Relaxed structures from a DFT study of TiN (Fm-3m); in shear on (111) along [1-10]

They can include metastable forms, forms that only their symmetry keeps from distorting, and reference structures, such as a clean host or a free molecule. Many lattices were held, and may come from another functional.

The crystal (TiN), relaxed in r2SCAN with its shear strain held at 1.4% and its other strains free:
{"group": "P-1", "cell": {"a": 2.974, "b": 2.989, "c": 2.992, "alpha": 60.09, "beta": 60.6, "gamma": 60.24}, "sites": [["N", "1h", 0.5, 0.5, 0.5], ["Ti", "1a", 0, 0, 0]]}

The crystal (TiN), relaxed in r2SCAN with its shear strain held at 3.5% and its other strains free:
{"group": "P-1", "cell": {"a": 2.951, "b": 2.985, "c": 2.992, "alpha": 60.21, "beta": 61.54, "gamma": 60.63}, "sites": [["N", "1h", 0.5, 0.5, 0.5], ["Ti", "1a", 0, 0, 0]]}

The crystal (TiN), relaxed in r2SCAN with its shear strain held at 7% and its other strains free:
{"group": "P-1", "cell": {"a": 2.915, "b": 2.978, "c": 2.992, "alpha": 60.39, "beta": 63.15, "gamma": 61.37}, "sites": [["N", "1h", 0.5, 0.5, 0.5], ["Ti", "1a", 0, 0, 0]]}

The crystal (TiN), relaxed in r2SCAN with its shear strain held at 10.5% and its other strains free:
{"group": "P-1", "cell": {"a": 2.885, "b": 2.971, "c": 2.992, "alpha": 60.59, "beta": 64.83, "gamma": 62.28}, "sites": [["N", "1h", 0.5, 0.5, 0.5], ["Ti", "1a", 0, 0, 0]]}

The crystal (TiN), relaxed in r2SCAN with its shear strain held at 14% and its other strains free:
{"group": "P-1", "cell": {"a": 2.862, "b": 2.962, "c": 2.995, "alpha": 60.72, "beta": 66.55, "gamma": 63.3}, "sites": [["N", "1h", 0.5, 0.5, 0.5], ["Ti", "1a", 0, 0, 0]]}

The crystal (TiN), relaxed in r2SCAN with its shear strain held at 17.5% and its other strains free:
{"group": "P-1", "cell": {"a": 2.845, "b": 2.952, "c": 2.997, "alpha": 60.82, "beta": 68.31, "gamma": 64.48}, "sites": [["N", "1h", 0.5, 0.5, 0.5], ["Ti", "1a", 0, 0, 0]]}

The crystal (TiN), relaxed in r2SCAN with its shear strain held at 21% and its other strains free:
{"group": "P-1", "cell": {"a": 2.836, "b": 2.944, "c": 3.005, "alpha": 60.69, "beta": 70.02, "gamma": 65.7}, "sites": [["N", "1h", 0.5, 0.5, 0.5], ["Ti", "1a", 0, 0, 0]]}

The crystal (TiN), relaxed in r2SCAN with its shear strain held at 28% and its other strains free:
{"group": "P-1", "cell": {"a": 2.828, "b": 2.947, "c": 2.979, "alpha": 61.64, "beta": 86.47, "gamma": 68.75}, "sites": [["N", "1f", 0.5, 0, 0.5], ["Ti", "1a", 0, 0, 0]]}

The crystal (TiN), relaxed in r2SCAN with its shear strain held at 24.5% and its other strains free:
{"group": "P-1", "cell": {"a": 2.829, "b": 2.945, "c": 2.995, "alpha": 61.08, "beta": 86.36, "gamma": 67.13}, "sites": [["N", "1f", 0.5, 0, 0.5], ["Ti", "1a", 0, 0, 0]]}

The crystal (TiN), relaxed in PBEsol with its shear strain held at 1.4% and its other strains free:
{"group": "P-1", "cell": {"a": 2.955, "b": 2.969, "c": 2.973, "alpha": 60.12, "beta": 60.61, "gamma": 60.25}, "sites": [["N", "1h", 0.5, 0.5, 0.5], ["Ti", "1a", 0, 0, 0]]}

The crystal (TiN), relaxed in PBEsol with its shear strain held at 3.5% and its other strains free:
{"group": "P-1", "cell": {"a": 2.931, "b": 2.963, "c": 2.972, "alpha": 60.29, "beta": 61.57, "gamma": 60.67}, "sites": [["N", "1h", 0.5, 0.5, 0.5], ["Ti", "1a", 0, 0, 0]]}

The crystal (TiN), relaxed in PBEsol with its shear strain held at 7% and its other strains free:
{"group": "P-1", "cell": {"a": 2.895, "b": 2.953, "c": 2.971, "alpha": 60.57, "beta": 63.22, "gamma": 61.45}, "sites": [["N", "1h", 0.5, 0.5, 0.5], ["Ti", "1a", 0, 0, 0]]}

The crystal (TiN), relaxed in PBEsol with its shear strain held at 10.5% and its other strains free:
{"group": "P-1", "cell": {"a": 2.864, "b": 2.944, "c": 2.97, "alpha": 60.86, "beta": 64.94, "gamma": 62.39}, "sites": [["N", "1h", 0.5, 0.5, 0.5], ["Ti", "1a", 0, 0, 0]]}

The crystal (TiN), relaxed in PBEsol with its shear strain held at 14% and its other strains free:
{"group": "P-1", "cell": {"a": 2.841, "b": 2.932, "c": 2.971, "alpha": 61.09, "beta": 66.72, "gamma": 63.45}, "sites": [["N", "1h", 0.5, 0.5, 0.5], ["Ti", "1a", 0, 0, 0]]}

The crystal (TiN), relaxed in PBEsol with its shear strain held at 17.5% and its other strains free:
{"group": "P-1", "cell": {"a": 2.824, "b": 2.919, "c": 2.971, "alpha": 61.28, "beta": 68.54, "gamma": 64.65}, "sites": [["N", "1h", 0.5, 0.5, 0.5], ["Ti", "1a", 0, 0, 0]]}

The crystal (TiN), relaxed in PBEsol with its shear strain held at 21% and its other strains free:
{"group": "P-1", "cell": {"a": 2.813, "b": 2.911, "c": 2.976, "alpha": 61.21, "beta": 70.27, "gamma": 65.91}, "sites": [["N", "1h", 0.5, 0.5, 0.5], ["Ti", "1a", 0, 0, 0]]}

The crystal (TiN), relaxed in PBEsol with its shear strain held at 28% and its other strains free:
{"group": "P-1", "cell": {"a": 2.808, "b": 2.904, "c": 2.976, "alpha": 61.23, "beta": 86.25, "gamma": 68.97}, "sites": [["N", "1f", 0.5, 0, 0.5], ["Ti", "1a", 0, 0, 0]]}

The crystal (TiN), relaxed in PBEsol with its shear strain held at 31.5% and its other strains free:
{"group": "P-1", "cell": {"a": 2.809, "b": 2.913, "c": 2.958, "alpha": 61.68, "beta": 86.52, "gamma": 70.82}, "sites": [["N", "1f", 0.5, 0, 0.5], ["Ti", "1a", 0, 0, 0]]}

The crystal (TiN), relaxed in PBEsol with its shear strain held at 24.5% and its other strains free:
{"group": "P-1", "cell": {"a": 2.808, "b": 2.906, "c": 2.985, "alpha": 60.97, "beta": 71.94, "gamma": 67.38}, "sites": [["N", "1h", 0.5, 0.5, 0.5], ["Ti", "1a", 0, 0, 0]]}

The crystal (TiN), relaxed in RPBE with its shear strain held at 1.4% and its other strains free:
{"group": "P-1", "cell": {"a": 3.004, "b": 3.019, "c": 3.021, "alpha": 60.08, "beta": 60.6, "gamma": 60.23}, "sites": [["N", "1h", 0.5, 0.5, 0.5], ["Ti", "1a", 0, 0, 0]]}

The crystal (TiN), relaxed in RPBE with its shear strain held at 3.5% and its other strains free:
{"group": "P-1", "cell": {"a": 2.979, "b": 3.015, "c": 3.021, "alpha": 60.19, "beta": 61.53, "gamma": 60.61}, "sites": [["N", "1h", 0.5, 0.5, 0.5], ["Ti", "1a", 0, 0, 0]]}

The crystal (TiN), relaxed in RPBE with its shear strain held at 7% and its other strains free:
{"group": "P-1", "cell": {"a": 2.944, "b": 3.008, "c": 3.022, "alpha": 60.35, "beta": 63.13, "gamma": 61.35}, "sites": [["N", "1h", 0.5, 0.5, 0.5], ["Ti", "1a", 0, 0, 0]]}

The crystal (TiN), relaxed in RPBE with its shear strain held at 10.5% and its other strains free:
{"group": "P-1", "cell": {"a": 2.915, "b": 3.002, "c": 3.023, "alpha": 60.5, "beta": 64.79, "gamma": 62.24}, "sites": [["N", "1h", 0.5, 0.5, 0.5], ["Ti", "1a", 0, 0, 0]]}

The crystal (TiN), relaxed in RPBE with its shear strain held at 14% and its other strains free:
{"group": "P-1", "cell": {"a": 2.892, "b": 2.994, "c": 3.027, "alpha": 60.58, "beta": 66.48, "gamma": 63.25}, "sites": [["N", "1h", 0.5, 0.5, 0.5], ["Ti", "1a", 0, 0, 0]]}

The crystal (TiN), relaxed in RPBE with its shear strain held at 17.5% and its other strains free:
{"group": "P-1", "cell": {"a": 2.876, "b": 2.987, "c": 3.033, "alpha": 60.53, "beta": 68.17, "gamma": 64.39}, "sites": [["N", "1h", 0.5, 0.5, 0.5], ["Ti", "1a", 0, 0, 0]]}

The crystal (TiN), relaxed in RPBE with its shear strain held at 21% and its other strains free:
{"group": "P-1", "cell": {"a": 2.867, "b": 2.983, "c": 3.027, "alpha": 60.85, "beta": 86.58, "gamma": 65.63}, "sites": [["N", "1f", 0.5, 0, 0.5], ["Ti", "1a", 0, 0, 0]]}

The crystal (TiN), relaxed in RPBE with its shear strain held at 28% and its other strains free:
{"group": "P-1", "cell": {"a": 2.859, "b": 2.996, "c": 2.997, "alpha": 61.92, "beta": 68.63, "gamma": 86.67}, "sites": [["N", "1e", 0.5, 0.5, 0], ["Ti", "1a", 0, 0, 0]]}

The crystal (TiN), relaxed in RPBE with its shear strain held at 24.5% and its other strains free:
{"group": "P-1", "cell": {"a": 2.86, "b": 2.987, "c": 3.014, "alpha": 61.34, "beta": 86.54, "gamma": 67.06}, "sites": [["N", "1f", 0.5, 0, 0.5], ["Ti", "1a", 0, 0, 0]]}
